{"formula": "YBO₃ (yttrium orthoborate)", "sg": "Cmcm, #63", "xc": "r²SCAN", "a-axis lattice thermal conductivity at 300 K (r2SCAN, phonon BTE) [W/(m K)]": 6.48, "lattice thermal conductivity along the b axis at 300 K (BTE, r2SCAN) [W/(m K)]": 7.20, "r2SCAN BTE lattice thermal conductivity along c at 300 K [W/(m K)]": 9.91, "Λ at κ_cum/κ_L = 0.5 (r2SCAN phonon BTE, 300 K) [nm]": 66.5, "κ_L (avg., isotopically pure, 300 K, r2SCAN-BTE) [W/(m K)]": 7.89, "r2SCAN BTE 4ph share of heat-carrying phonon scattering at T = 300 K [%]": 4.1}
{"formula": "CaCu₂O₄", "sg": "I4₁/a, #88", "xc": "r2SCAN+rVV10", "a-axis lattice thermal conductivity at 300 K (r2SCAN, phonon BTE) [W/(m K)]": 17.04, "lattice thermal conductivity along the b axis at 300 K (BTE, r2SCAN) [W/(m K)]": 17.04, "r2SCAN BTE lattice thermal conductivity along c at 300 K [W/(m K)]": 22.09, "Λ at κ_cum/κ_L = 0.5 (r2SCAN phonon BTE, 300 K) [nm]": 64.9, "κ_L (avg., isotopically pure, 300 K, r2SCAN-BTE) [W/(m K)]": 18.97, "r2SCAN BTE 4ph share of heat-carrying phonon scattering at T = 300 K [%]": 3.4}
{"formula": "LuGaO₃", "sg": "P6₃cm, #185", "xc": "r²SCAN", "a-axis lattice thermal conductivity at 300 K (r2SCAN, phonon BTE) [W/(m K)]": 14.31, "lattice thermal conductivity along the b axis at 300 K (BTE, r2SCAN) [W/(m K)]": 14.31, "r2SCAN BTE lattice thermal conductivity along c at 300 K [W/(m K)]": 17.25, "Λ at κ_cum/κ_L = 0.5 (r2SCAN phonon BTE, 300 K) [nm]": 141.9, "κ_L (avg., isotopically pure, 300 K, r2SCAN-BTE) [W/(m K)]": 15.32, "r2SCAN BTE 4ph share of heat-carrying phonon scattering at T = 300 K [%]": 3.2}
{"formula": "ordered CuIn₀.₅Al₀.₅S₂", "sg": "I4̄2m, #121", "xc": "r²SCAN", "a-axis lattice thermal conductivity at 300 K (r2SCAN, phonon BTE) [W/(m K)]": 7.15, "lattice thermal conductivity along the b axis at 300 K (BTE, r2SCAN) [W/(m K)]": 7.15, "r2SCAN BTE lattice thermal conductivity along c at 300 K [W/(m K)]": 6.03, "Λ at κ_cum/κ_L = 0.5 (r2SCAN phonon BTE, 300 K) [nm]": 219.3, "κ_L (avg., isotopically pure, 300 K, r2SCAN-BTE) [W/(m K)]": 6.80, "r2SCAN BTE 4ph share of heat-carrying phonon scattering at T = 300 K [%]": 15.9}
{"formula": "pyrite-type GeN₂", "xc": "r²SCAN", "a-axis lattice thermal conductivity at 300 K (r2SCAN, phonon BTE) [W/(m K)]": 77.26, "lattice thermal conductivity along the b axis at 300 K (BTE, r2SCAN) [W/(m K)]": 77.26, "r2SCAN BTE lattice thermal conductivity along c at 300 K [W/(m K)]": 77.26, "Λ at κ_cum/κ_L = 0.5 (r2SCAN phonon BTE, 300 K) [nm]": 397.5, "κ_L (avg., isotopically pure, 300 K, r2SCAN-BTE) [W/(m K)]": 85.58, "r2SCAN BTE 4ph share of heat-carrying phonon scattering at T = 300 K [%]": 2.0}
{"formula": "M-type gadolinium orthotantalate", "xc": "r²SCAN", "remark": "without scattering by spins", "a-axis lattice thermal conductivity at 300 K (r2SCAN, phonon BTE) [W/(m K)]": 6.24, "lattice thermal conductivity along the b axis at 300 K (BTE, r2SCAN) [W/(m K)]": 4.36, "r2SCAN BTE lattice thermal conductivity along c at 300 K [W/(m K)]": 6.28, "κ_L (avg., isotopically pure, 300 K, r2SCAN-BTE) [W/(m K)]": 5.51, "max. principal κ_L (300 K, BTE, r2SCAN) [W/(m K)]": 6.37}
{"formula": "HgInAsSe", "sg": "R3m, #160", "xc": "r2SCAN+rVV10", "remark": "without scattering by electrons", "a-axis lattice thermal conductivity at 300 K (r2SCAN, phonon BTE) [W/(m K)]": 1.74, "lattice thermal conductivity along the b axis at 300 K (BTE, r2SCAN) [W/(m K)]": 1.74, "r2SCAN BTE lattice thermal conductivity along c at 300 K [W/(m K)]": 0.98, "κ_L (avg., isotopically pure, 300 K, r2SCAN-BTE) [W/(m K)]": 1.49, "max. principal κ_L (300 K, BTE, r2SCAN) [W/(m K)]": 1.74}
{"formula": "MgCd2S3", "sg": "Cmc21", "xc": "r²SCAN", "a-axis lattice thermal conductivity at 300 K (r2SCAN, phonon BTE) [W/(m K)]": 6.34, "lattice thermal conductivity along the b axis at 300 K (BTE, r2SCAN) [W/(m K)]": 6.78, "r2SCAN BTE lattice thermal conductivity along c at 300 K [W/(m K)]": 7.57, "Λ at κ_cum/κ_L = 0.5 (r2SCAN phonon BTE, 300 K) [nm]": 185.3, "κ_L (avg., isotopically pure, 300 K, r2SCAN-BTE) [W/(m K)]": 7.04, "r2SCAN BTE 4ph share of heat-carrying phonon scattering at T = 300 K [%]": 17.5}
{"formula": "Ba₂ZnSb₂", "sg": "Ibam, #72", "xc": "r2SCAN+rVV10", "a-axis lattice thermal conductivity at 300 K (r2SCAN, phonon BTE) [W/(m K)]": 1.68, "lattice thermal conductivity along the b axis at 300 K (BTE, r2SCAN) [W/(m K)]": 1.36, "r2SCAN BTE lattice thermal conductivity along c at 300 K [W/(m K)]": 1.96, "Λ at κ_cum/κ_L = 0.5 (r2SCAN phonon BTE, 300 K) [nm]": 22.6, "κ_L (avg., isotopically pure, 300 K, r2SCAN-BTE) [W/(m K)]": 1.67, "r2SCAN BTE 4ph share of heat-carrying phonon scattering at T = 300 K [%]": 5.9}
{"formula": "LiBaP", "sg": "P6₃/mmc, #194", "xc": "r²SCAN", "a-axis lattice thermal conductivity at 300 K (r2SCAN, phonon BTE) [W/(m K)]": 3.15, "lattice thermal conductivity along the b axis at 300 K (BTE, r2SCAN) [W/(m K)]": 3.15, "r2SCAN BTE lattice thermal conductivity along c at 300 K [W/(m K)]": 2.86, "Λ at κ_cum/κ_L = 0.5 (r2SCAN phonon BTE, 300 K) [nm]": 44.0, "κ_L (avg., isotopically pure, 300 K, r2SCAN-BTE) [W/(m K)]": 3.08, "r2SCAN BTE 4ph share of heat-carrying phonon scattering at T = 300 K [%]": 7.6}
{"formula": "ordered CuIn₀.₅Ga₀.₅Se₀.₅S₁.₅", "sg": "P1, #1", "xc": "r²SCAN", "a-axis lattice thermal conductivity at 300 K (r2SCAN, phonon BTE) [W/(m K)]": 6.88, "lattice thermal conductivity along the b axis at 300 K (BTE, r2SCAN) [W/(m K)]": 6.18, "r2SCAN BTE lattice thermal conductivity along c at 300 K [W/(m K)]": 7.11, "Λ at κ_cum/κ_L = 0.5 (r2SCAN phonon BTE, 300 K) [nm]": 183.5, "κ_L (avg., isotopically pure, 300 K, r2SCAN-BTE) [W/(m K)]": 6.62, "r2SCAN BTE 4ph share of heat-carrying phonon scattering at T = 300 K [%]": 13.5}
{"formula": "Al₂Ge₂O₇", "sg": "C2/c, #15", "xc": "r2SCAN+rVV10", "a-axis lattice thermal conductivity at 300 K (r2SCAN, phonon BTE) [W/(m K)]": 11.58, "lattice thermal conductivity along the b axis at 300 K (BTE, r2SCAN) [W/(m K)]": 11.77, "r2SCAN BTE lattice thermal conductivity along c at 300 K [W/(m K)]": 11.72, "Λ at κ_cum/κ_L = 0.5 (r2SCAN phonon BTE, 300 K) [nm]": 111.2, "κ_L (avg., isotopically pure, 300 K, r2SCAN-BTE) [W/(m K)]": 11.87, "r2SCAN BTE 4ph share of heat-carrying phonon scattering at T = 300 K [%]": 9.9}